Simulation summary

Formula	Space group	Theory	Result	measured
Ba3Sc2O5S	P4/mmm	r2SCAN	density 5.19 g/cm3; E_hull (compound itself excluded from the hull) -3 meV atom⁻¹; cohesive energy of the solid 6.11 eV/atom	-
thallium lead trichloride (TlPbCl3)	Cmcm	r2SCAN+rVV10	density 5.74 g/cm3; E_hull (compound itself excluded from the hull) 32 meV atom⁻¹; cohesive energy of the solid 3.22 eV/atom	-
As2O2Cl6	P21/c	r2SCAN+rVV10	density 2.85 g/cm3; E_hull (compound itself excluded from the hull) -3 meV atom⁻¹; cohesive energy of the solid 2.81 eV/atom	-
NaInSi2O6 pyroxene	-	r2SCAN+rVV10	density 4.18 g/cm3; E_hull (compound itself excluded from the hull) -35 meV atom⁻¹; cohesive energy of the solid 5.74 eV/atom	density = 4.13 g/cm³ (pyroxene, calculated from X-ray cell)
Sr2ZrO3	Immm	r2SCAN	density 5.16 g/cm3; E_hull (compound itself excluded from the hull) 88 meV atom⁻¹; electronic density of states at the Fermi level N(EF) 0.15 per eV per atom	-
ScCuSb2	P4/nmm	r2SCAN+rVV10	density 7.07 g/cm3; cohesive energy of the solid 4.01 eV/atom; electronic density of states at the Fermi level N(EF) 0.324 per eV per atom	-
BaZn3V2O8(OH)2	R-3m	r2SCAN	density 4.65 g/cm3; E_hull (compound itself excluded from the hull) -15 meV atom⁻¹; cohesive energy of the solid 4.90 eV/atom	-
KSn2Se4	Cm	r2SCAN+rVV10	density 4.35 g/cm3; E_hull (compound itself excluded from the hull) 17 meV atom⁻¹; cohesive energy of the solid 3.37 eV/atom	KSn2Se4 (monoclinic): density = 4.38 g/cm³ (single crystal, calculated from X-ray cell)
CaNiSi3	P4mm	r2SCAN	density 3.76 g/cm3; E_hull (compound itself excluded from the hull) 191 meV atom⁻¹; cohesive energy of the solid 4.46 eV/atom; electronic density of states at the Fermi level N(EF) 0.41 per eV per atom	-
Be2AlAsSe2	Pmn21	r2SCAN+rVV10	density 4.06 g/cm3; E_hull (compound itself excluded from the hull) 47 meV atom⁻¹; cohesive energy of the solid 4.11 eV/atom	-
Hg2TaOF5	P1	r2SCAN+rVV10	density 7.72 g/cm3; cohesive energy of the solid 4.45 eV/atom	-
lead(I) oxide (Pb2O)	P42/mnm	rev-vdW-DF2	density 10.27 g/cm3; E_hull (compound itself excluded from the hull) 272 meV atom⁻¹; electronic density of states at the Fermi level N(EF) 0.36 per eV per atom	Pb2O (amorphous): density = 8.34 g/cm³
orthorhombic LaInO3	Pnma	r2SCAN	density 7.12 g/cm3; E_hull (compound itself excluded from the hull) -31 meV atom⁻¹; cohesive energy of the solid 5.77 eV/atom	-
LiHfSe2	R-3m	r2SCAN+rVV10	density 7.30 g/cm3; E_hull (compound itself excluded from the hull) 40 meV atom⁻¹; cohesive energy of the solid 4.88 eV/atom; electronic density of states at the Fermi level N(EF) 0.33 per eV per atom	-
Os2Rh	Cmcm	r2SCAN	density 19.30 g/cm3; E_hull (compound itself excluded from the hull) 5 meV atom⁻¹; cohesive energy of the solid 7.22 eV/atom; electronic density of states at the Fermi level N(EF) 0.68 per eV per atom	-
SrZnPF	P4/nmm	r2SCAN	density 4.64 g/cm3; E_hull (compound itself excluded from the hull) -8 meV atom⁻¹; cohesive energy of the solid 4.00 eV/atom	-
Li2HgBr4	P-42m	PBEsol	density 4.48 g/cm3	-
CaNiCu4	P-6m2	PBEsol	density 6.92 g/cm3; electronic density of states at the Fermi level N(EF) 0.35 per eV per atom	-
barium monouranate (BaUO4)	R-3m	r2SCAN+rVV10	density 8.21 g/cm3; E_hull (compound itself excluded from the hull) 64 meV atom⁻¹; cohesive energy of the solid 6.69 eV/atom	BaUO4 (orthorhombic, Pbcm): density = 7.56 g/cm³ (298 K)
Cr2GeSe4	C2/m	r2SCAN+rVV10	density 5.50 g/cm3; E_hull (compound itself excluded from the hull) 57 meV atom⁻¹; cohesive energy of the solid 3.81 eV/atom	-
NbBO4	I41/a	r2SCAN	density 5.68 g/cm3; E_hull (compound itself excluded from the hull) 196 meV atom⁻¹; cohesive energy of the solid 6.60 eV/atom	NbBO4 (zircon type, I41/amd): density = 5.27 g/cm³ (X-ray density)
YBi3O4S2	Pm	r2SCAN	density 7.98 g/cm3; E_hull (compound itself excluded from the hull) 41 meV atom⁻¹; cohesive energy of the solid 4.46 eV/atom	-
ZrRe2	P63/mmc	r2SCAN	density 14.78 g/cm3; cohesive energy of the solid 7.34 eV/atom; electronic density of states at the Fermi level N(EF) 0.76 per eV per atom	-
Na5Li2Hg	Pmma	r2SCAN	density 2.31 g/cm3; E_hull (compound itself excluded from the hull) 53 meV atom⁻¹; cohesive energy of the solid 1.19 eV/atom; electronic density of states at the Fermi level N(EF) 0.39 per eV per atom	-
monoclinic Li2MnO3	-	r2SCAN+U	density 3.93 g/cm3; E_hull (compound itself excluded from the hull) -82 meV atom⁻¹	density = 3.868 g/cm³ (monoclinic C/2m, powder, pycnometry)
NbPt3	P21/m	r2SCAN	density 17.99 g/cm3; E_hull (compound itself excluded from the hull) -77 meV atom⁻¹; cohesive energy of the solid 6.59 eV/atom; electronic density of states at the Fermi level N(EF) 0.40 per eV per atom	-
Sc2TcAg	P4/mmm	r2SCAN	density 6.69 g/cm3; E_hull (compound itself excluded from the hull) -16 meV atom⁻¹; cohesive energy of the solid 4.60 eV/atom; electronic density of states at the Fermi level N(EF) 0.60 per eV per atom	-
AgNbSe2	P63/mmc	r2SCAN	density 7.45 g/cm3; E_hull (compound itself excluded from the hull) 117 meV atom⁻¹; cohesive energy of the solid 4.23 eV/atom	-
Lu3ScPb2Te2	P4/mmm	r2SCAN	density 9.23 g/cm3; cohesive energy of the solid 4.36 eV/atom; electronic density of states at the Fermi level N(EF) 0.255 per eV per atom	-
Pb2PaO4Cl	P4/mmm	r2SCAN	density 8.98 g/cm3; E_hull (compound itself excluded from the hull) -42 meV atom⁻¹; cohesive energy of the solid 5.60 eV/atom	-
CsTaB2O6	Pmn21	r2SCAN	density 4.90 g/cm3; cohesive energy of the solid 6.60 eV/atom	-
LS2 (Li2Si2O5)	Ccc2	r2SCAN	density 2.45 g/cm3; E_hull (compound itself excluded from the hull) -2 meV atom⁻¹; cohesive energy of the solid 5.80 eV/atom	density = 2.454 g/cm³ (orthorhombic)